Calculated properties

When a surface Co atom (bonded to 7 Si, and to Nb of the adsorbate; 0.6 Å below the adsorbate-free surface's top heavy atom; one of 3 alike) beside reacted NbCl5 (split into Cl3Nb (on Co and Si) and 2 × Cl (on Si)) on adsorbate-free (111) surface of CoSi$_{2}$ with Si/Co/Si as its top three atomic layers (coverage 0.91 per nm²) is calculated with r2SCAN ΔSCF on r2SCAN+rVV10 geometries (remark: its lab check passed, but had no case like this; other products may be lower), the Co 2p3/2 chemical shift referenced to the substrate's own Co 2p3/2 line is -0.15 eV, the Co 2p3/2 initial-state shift vs. the substrate line is 0.02 eV and the screening component of the substrate-referenced cobalt 2p3/2 binding-energy shift is -0.17 eV.

When an O vacancy holding one H in amorphous In-Ga-Sn oxide (In:Ga:Sn = 4:1:1) (10 sampled sites that can trap electrons, Fermi level at the conduction band minimum) is calculated with HSE06 (relaxed in HSE06) (remark: a learned potential made the glass; not checked against measurements), the fraction of sites where charge state +1 has the lowest formation energy is 100 %.

We ran r2SCAN ΔSCF on r2SCAN+rVV10 geometries on a C atom (in C3NiO3; bonded to O and Ni, and to 3 W of the surface; one of 2 alike) of the adsorbed product of the step Ni(CO)4 → Ni(CO)3* + CO* on bare (110)-oriented tungsten surface (coverage 0.88 per nm²) (remark: its lab check passed, but had no case like this; the product may have lower forms) and found that its C 1s binding energy (referenced to the Fermi level, calibrated to one measured line) is 284.59 eV.

When the reaction As-Se + HF → As-F + H-Se of one molecule with one As-Se bond in As$_{2}$Se$_{3}$ (amorphous) (at one 2.43 Å bond picked for a low product, with the attacked As bonded to 3 Se, and the leaving Se to 2 As at an angle of 88° to the bond) is calculated with r2SCAN+rVV10 (remark: a learned potential made the glass), the ZPE correction to the energy of the reactant complex (relative to the isolated molecule and pristine glass) is 0.04 eV and the zero-point energy correction to the reaction energy (relative to the free gas and the empty glass) is -0.01 eV.

When an O atom (bonded to 1 In, 2 Ga and 1 Zn at 1.85 to 2.22 Å) in amorphous phase of In-Ga-Zn-O with 2:3:1 cation stoichiometry (defect-free, quenched sample 7) is calculated with HSE06 on r2SCAN geometries (remark: such values missed their lab check; a learned potential made the glass), the ¹⁷O NMR quadrupolar coupling parameter C_Q is 2.52 MHz.

When substitutionally Al-doped w-CdSe (P6_3mc), Al on 6.25% of the Cd sites, 1.1×10²¹ cm⁻³ (periodic array of neutral dopants, at the undoped r2SCAN+rVV10 lattice, no spin-orbit coupling) is calculated with LAK on r2SCAN geometries (remark: not checked against measurements), the dopant-induced energy shift of the lowest-lying state split from the valence-band edge is -0.528 eV, the weight of the lowest split VBM level in the spectral function is 7 %, the energy of the second-lowest VBM-derived level in the doped crystal relative to the undoped VBM is -0.061 eV and the spectral weight in the next-to-lowest level arising from valence band edge splitting is 83 %.

When SiC (polytype 3C, space group F-43m, dopant O, C-site dopant occupancy 3.12%, concentration 1.5×10²¹ cm⁻³) (periodic array of neutral dopants, at the undoped r2SCAN lattice, site symmetry 3m) is calculated with r2SCAN (remark: not checked against measurements; another form is close in energy, and other methods may prefer it), the ratio of linear lattice strain to dopant concentration, ε/N is -0.12 Å^3 and the theoretical lattice-strain contribution to the doping-induced band gap change is 0.000 eV.

When P-4m2 InAlP$_{2}$ with 6.8×10²⁰ Be atoms/cm³ occupying 6.25% of the In positions (ordered alloy, periodic array of neutral dopants, at the undoped r2SCAN lattice, no spin-orbit coupling) is calculated with HSE06 on r2SCAN geometries (remark: not checked against measurements), the number of valence-band holes per acceptor is 1 and the theoretical undoped band-gap energy E$_{g0}$ is 2.267 eV.

When the reaction N-H* + SiH2(NEt2)2 → N-SiH2(NEt2)* + HNEt2 (first ligand exchange) on Si(100)-2×1 slab with one NH$_{2}$ on every dimer atom on one side of the row and one H on every dimer atom on the other (1.18 nm² cell) is calculated with r2SCAN+rVV10, the final length of the Si-N bond formed in the reaction is 1.77 Å.

When the gas-phase silylation Cu(hfac)(cod) + SiH4 → Cu(SiH3)(cod) + Hhfac (Hhfac: hexafluoroacetylacetone (enol), cod: 1,5-cyclooctadiene, hfac: hexafluoroacetylacetonate) is calculated with r2SCAN-D4//ωB97X-D3(BJ) (remark: not checked against measurements; the saddle lies below the separated products), the activation enthalpy at 298 K relative to the separated reactants on the singlet surface is 105.7 kJ mol⁻¹.

When the gas-phase ligand exchange SiH2I2 + Si(CH3)3(N(CH3)2) → SiH2IN(CH3)2 + SiI(CH3)3 is calculated with r2SCAN-D4//ωB97X-D3(BJ) (remark: not checked against measurements), the enthalpy change from reactants to products at 298 K is -36.0 kJ mol⁻¹.

When B on Si's site next to S on O's site in α-quartz SiO2 (P3221) (charge 0, spin 1/2, about C1 symmetry, nucleus: S with 1 Si at 2.09 Å, part of the defect and with the most spin) is calculated with PBEsol on HSE06 geometries (remark: the isotropic part lacks core polarization), the ³³S Fermi contact hyperfine coupling is 11.2 MHz and the b(³³S) [A∥ = a + 2b] is 78.6 MHz.

We ran HSE06 on Sr on Ga's site in zinc-blende GaP (F-43m) (remark: not converged with the cell's size; not checked against measurements) and found that its E(+/0) - E$_{VBM}$ is 0.35 eV and its E$_{CBM}$ - E(+/0) is 1.91 eV.

We ran r2SCAN+rVV10 on polar orthorhombic (space group No. 29) ZrO$_{2}$ co-substituted with La (6.25% of cation sites) and Sc (6.25% of cation sites) plus compensating O-site vacancies (3.12% of O sites) (stress-free, one quasi-random Zr28La2Sc2O62 cell) (remark: not checked against measurements; a more distorted form of the stress-free polar phase is lower) and found that its Hill average of the bulk modulus, K$_{H}$ is 197 GPa and its G$_{VRH}$ is 89 GPa.

We ran optB88-vdW//rev-vdW-DF2 on the reaction 5 TaF5(g) + 10.16 SiHCl3(g) + 11.97 H2(g) → Ta5Si3(s) + 60/17 SiF4(g) + 3.627 SiHF3(g) + 518/17 HCl(g) (remark: this method missed its lab check, putting depositions too far uphill) and found that its reaction energy without zero-point or thermal corrections is 15.59 eV, its free energy of reaction, ΔG$_{r}$, at 200 °C and a partial pressure of 1 bar for each gas is 9.22 eV, its free energy of reaction, ΔG$_{r}$, at 300 °C and a partial pressure of 1 bar for each gas is 7.87 eV and its free energy of reaction, ΔG$_{r}$, at 400 °C and a partial pressure of 1 bar for each gas is 6.54 eV.

We ran RPBE on r2SCAN+rVV10 geometries on a shorted thin-film capacitor of wurtzite-structured Zn$_{0.67}$Mg$_{0.33}$O(0001) with Hf-terminated HfN(111) as top and bottom electrodes (8 cation planes thick, ordered alloy with zigzag chains of the rarer cation, rock-salt HfN strained to fit the film, single domain) (remark: the same calculation in HSE06 missed its lab check; an interface reacted; carriers spilled into the film in r2SCAN+rVV10, so barriers and fields reflect a pinned band edge, not the interface) and found that its electron barrier height for polarization directed away from the interface is -0.21 eV, its n-type SBH (polarization into the interface) is -0.98 eV, its φ$_{Bp}$ at the interface where P points from the electrode into the film is 2.06 eV and its hole Schottky barrier height with polarization pointing toward the interface is 2.82 eV.

When rock-salt Al$_{0.75}$Sc$_{0.25}$N co-doped with 4.17 at.% Mg and 4.17 at.% Zr (cation basis) (stress-free, one quasi-random Al32Sc12Zr2Mg2N48 cell) is calculated with HSE06 on r2SCAN+rVV10 geometries (remark: the same calculation in r2SCAN+rVV10 missed its lab check), the ΔE vs. wurtzite (B4) is 129.5 meV per formula unit.

We ran r2SCAN+rVV10 on the band of the antisymmetric deformation of CH3 bonded to Mo and Si (mixed with the umbrella of CH3 bonded to Mo and Si; the lower in wavenumber of 2 such; 2 modes per cell) at the reacting site before the step F* + SiMe3* → SiMe3F (earlier: SiMe3F dissociates at its bond to F) on bare Mo(110) (1.1 nm² cell) (remark: not checked against measurements) and found that its absolute IR intensity A per cell (E-field perpendicular to the surface) is 1.1 km/mol.

We ran transition-state theory with Eckart tunneling on ωB97M-V//ωB97X-D3(BJ) on SiBr4 + (CH3)2NNH2 → SiBr3NHN(CH3)2 + HBr (gas-phase protonolysis) (remark: this method missed its lab check on rates; part of the path wasn't followed, so the barrier may be higher) and found that its log10 P$_{rxn}$ (per collision, T = 100 °C, high-pressure limit) is -12.9, its log10 P$_{rxn}$ (per collision, T = 200 °C, high-pressure limit) is -11.4, its log10 P$_{rxn}$ (per collision, T = 300 °C, high-pressure limit) is -10.5 and its log10 P$_{rxn}$ (per collision, T = 400 °C, high-pressure limit) is -9.9.

We ran optB88-vdW//rev-vdW-DF2 on the reaction cyclo[C(O)CCHCHCHCH]* → cyclo[C(O)CCCHCHCH]* + H* on Ir(100) (remark: the same calculation in rev-vdW-DF2 missed its lab check) and found that its energy barrier for the surface reaction from the adsorbed initial state is 0.54 eV.

When the gas-phase abstraction Al(CH3CH(CH3)O)(CH3)2 + CF3 → Al(CH3CH(CH3)O)(CH2)(CH3) + CHF3 is calculated with r2SCAN-D4//ωB97X-D3(BJ), the enthalpy change from reactants to products at 298 K is -23.1 kJ mol⁻¹.

We ran harmonic transition-state theory on optB88-vdW//rev-vdW-DF2 on the reaction H2O* → OH* + H* on Rh(111) precovered with 1.9 (Cp) per nm² (1.57 nm² cell) (remark: the same calculation in rev-vdW-DF2 missed its lab check on clean surfaces' barriers) and found that its decadic logarithm of the forward rate coefficient in s⁻¹ at 200 °C is 4.7, its decadic logarithm of the forward rate coefficient in s⁻¹ at 300 °C is 5.9, its decadic logarithm of the forward rate coefficient in s⁻¹ at 400 °C is 6.7, its log10 of the backward rate constant in site⁻¹ s⁻¹ at 300 °C and unit coverages is 6.7 and its log₁₀ of the reaction probability per gas-surface collision at 300 °C, without blocking by the layer is -4.5.

When an O atom (in C2H3O2; bonded to C, and to 2 La of the surface; accepting an H bond from O) of the adsorbed product of the step OH* + AcOH → OAc* + H2O on hydroxylated (0001) surface of hexagonal La$_{2}$O$_{3}$ with 10.0 OH groups per nm² (coverage 0.83 per nm²) is calculated with r2SCAN ΔSCF on r2SCAN+rVV10 geometries (remark: its lab check passed, but had no case like this; one of several forms of this termination; the surface is metastable, as it has a lower form; the substrate's O line converged slowly; the product may have lower forms; a little less sure, as it converged slowly), the O 1s chemical shift referenced to the substrate's own O 1s line is 3.56 eV and the screening component of the substrate-referenced oxygen 1s binding-energy shift is 1.40 eV.

When a surface Zr atom (bonded to 6 O, and to P of the adsorbate; 1.1 Å below the adsorbate-free surface's top heavy atom) beside intact adsorbed PH3 on pristine monoclinic ZrO$_{2}$($\bar{1}$11) (coverage 0.75 per nm²) is calculated with HSE06 ΔSCF on r2SCAN+rVV10 geometries (remark: its lab check passed, but had no case like this; its calibration, in a metal, may not carry over; less sure for a transition metal in a compound), the Zr 3d5/2 binding energy (referenced to the vacuum level of the adsorbate-free surface, calibrated to one measured line) is 186.89 eV.

We ran LDA on S-substituted polar orthorhombic HfO$_{2}$ (Pca2_1) with S on 3.12% of the anion sites (stress-free, Hf32O62S2 cell) (remark: not checked against measurements) and found that its Hill average of the bulk modulus, K$_{H}$ is 228 GPa and its G$_{VRH}$ is 111 GPa.

We ran PBEsol on HSE06 geometries on a defect pair of N at the O position and Li at the Mg position (N$_{O}$–Li$_{Mg}$) in MgO (Fm$\bar{3}$m, #225) (charge 0, spin 1, about C2v symmetry, nucleus: Mg with 5 O at 2.00 to 2.09 Å and 1 N at 2.25 Å, 2.25 Å from the atom with the most spin) and found that its C$_{Q}$(²⁵Mg) is 2.29 MHz and its N↑ − N↓ in the atom's Voronoi cell is 0.025 electrons.

We ran rev-vdW-DF2 on the reaction RuCl2(CO)3* → RuCl2(CO)2* + CO* on Ru/Si-terminated CsCl-type RuSi(110) precovered with 5.1 Cl per nm² (0.97 nm² cell) (remark: this method missed its lab check on clean surfaces' barriers; the surface itself rearranges; an adsorbed state may be short-lived; the saddle has no imaginary mode on a rigid slab; the layer rearranges into a higher form than its reference, and a lower one may exist) and found that its energy barrier for the surface reaction from the adsorbed initial state is 0.61 eV.

We ran HSE06 ΔSCF on r2SCAN+rVV10 geometries on a C atom (in CO; bonded to O, and to N and Ga of the surface) of reacted CO (turned into CH2NO (with NH2 from the slab, on Ga)) on (NH$_{2}$ + H)/GaN(10$\bar{1}$0) (one Ga-NH$_{2}$ bond per top Ga, one N-H bond per top N) (coverage 1.01 per nm²) (remark: not checked against measurements; other products may be lower; less sure, as electrons probably drifted into a level that the hole pulls down) and found that its C 1s binding energy shift relative to C bonded to O in gas-phase CO is -5.25 eV.

When an In atom (bonded to 5 O; 3.65 Å from the defect) at interstitial H (charge -1; as H on metal; nearest metals In at 1.8 Å, Zn at 2.5 Å, Zn at 2.6 Å, Zn at 2.7 Å and Zn at 3.2 Å) in In-Zn-O in the amorphous phase (In:Zn at. ratio 1:3) is calculated with HSE06 on r2SCAN geometries (remark: such values missed their lab check, which had only other elements; a learned potential made the glass; usually not the lowest form at this charge), the ¹¹⁵In nuclear quadrupole coupling constant (C_Q) is -141 MHz.

We ran r2SCAN+rVV10 on single Sr atom on free-standing ML 1T-ZrS$_{2}$ with a top-bottom S vacancy pair at the shortest possible separation (remark: this method missed its lab check; includes a lasting relaxation of the sheet; the empty opening is metastable) and found that its E$_{sheet}$ + E$_{free}$ atom − E$_{sheet}$+atom at the most stable site is 3.76 eV, its penetration transition-state energy vs. free atom is -2.14 eV, its E$_{f}$ at the lowest-energy site (μ_Sr = bulk Sr) is -1.78 eV, its energy relative to bulk Sr at the transition state for passing through is -0.17 eV, its lowest-energy-site energy with respect to an adatom on the pristine monolayer is 0.38 eV and its relative energy of the pass-through transition state (zero: adatom on pristine sheet) is 2.00 eV.

When an isolated Sb adatom at the B-type step (triangular microfacet) on Pt(111) is calculated with transition-state theory on RPBE with PBEsol's prefactor (remark: the same calculation in r2SCAN+rVV10 missed its lab check on barriers; the program warned about an electronic state; the prefactor is assumed, and may be tenfold off), the step-edge exchange rate per path for adatom descent at 25 °C is 130 s⁻¹, the step-edge exchange rate per path for adatom descent at 100 °C is 15000 s⁻¹, the step-edge exchange rate per path for adatom descent at 250 °C is 3.5e+06 s⁻¹ and the step-edge exchange rate per path for adatom descent at 400 °C is 7e+07 s⁻¹.

We ran r2SCAN+rVV10 on a C monomer on Au(111) (remark: this method missed its lab check on barriers) and found that its hopping barrier along the easiest diffusion direction is 0.544 eV.